DFT results

CuFePd2 (I4/mmm, #139); HSE (remark: doubtful: the cells may be in different spin or electronic states, so their differences needn't come from the stated change); average DOS within approximately ±0.2 eV of the Fermi level: 0.289 states/eV per atom; spin polarization ratio near the Fermi energy: -39.96 %; highest spin moment of any atom: 3.721 μ_B
MoNb4Re (P2/m, #10); GGA-PBEsol; unit cell dimension a: 4.522 Å; cell length b: 4.519 Å; lattice parameter c: 5.348 Å; crystal density: 10.96 g/cm³; nearest-neighbor distance averaged over all atoms: 2.749 Å; mean bond length at the Re site for 8-fold coordination: 2.750 Å
CoHgZr (P-62m, #189); GGA-PBEsol; crystal density: 11.55 g/cm³; nearest-neighbor distance averaged over all atoms: 2.662 Å; unit cell dimension a: 7.220 Å; lattice parameter c: 3.350 Å; mean bond length at the Hg site for 12-fold coordination: 2.932 Å
Br2Cl4CsLiTe (C2, #5); GGA-PBEsol; v_t (polycrystal): 1.157 km/s; Debye temperature (elastic): 120.0 K
In6AlSb7 (P1); HSE; theoretical largest energy gap near the Fermi level: 0.735 eV; theoretical E_gap (HOMO-LUMO): 0.735 eV
O6Ta2V (P-31m, #162), (11-20) surface plane, 5.2 Å film; PET-OMat-S (machine-learned potential); γ_surf: 1.2 J/m2
Hf7Ta (Im-3m); r²SCAN (remark: doubtful: the cell and its end members may not have kept one structure); alloy formation energy referenced to the Im-3m phases of tantalum and hafnium: 36.08 meV atom⁻¹
CaF2-type CoSi2; optB88-vdW; average DOS within approximately ±0.4 eV of the Fermi level: 0.396 states/eV per atom
Pd6ZnIn5 (C2/m), (010) surface, 6.8 Å film; DFT-LDA (remark: doubtful: the k-mesh, or the interpolation on it, may be too coarse); average DOS within approximately ±0.2 eV of the Fermi level: 0.385 states/eV per atom
RuSb2Sr (P4/nmm, #129), (100) surface plane, 10.9 Å film; GGA-PBEsol; average DOS within approximately ±0.2 eV of the Fermi level: 0.872 states/eV per atom
Ge2Nb3 (P4/mbm, #127), neutral antisite Ge on the Nb sublattice (6-fold site), 30-atom cell, Ge-rich; GGA-PBEsol; formation energy E_f: 1.5 eV
Ni5V (C2/m, #12); DFT-LDA; average DOS within approximately ±0.2 eV of the Fermi level: 1.037 states/eV per atom